Calculated properties

- ordered K₁.₅Na₀.₅ThO₃ in C2/c, #15, Ho substitutional on Na: DD-RSH-CAM (remark: further charges may be stable; 4f levels left out) (2+/1+) level relative to the valence band maximum 6.28 eV, (2+/1+) level's depth below the conduction band minimum 0.78 eV
- tetragonal double perovskite barium yttrium tantalate, Ti(Ta) defect: hybrid DFT (HSE06) (remark: further charges may be stable) (1+/1-) level relative to the valence band maximum 1.06 eV, (1+/1-) level's depth below the conduction band minimum 4.00 eV, (1-/2-) level relative to the valence band maximum 4.83 eV, (1-/2-) level's depth below the conduction band minimum 0.23 eV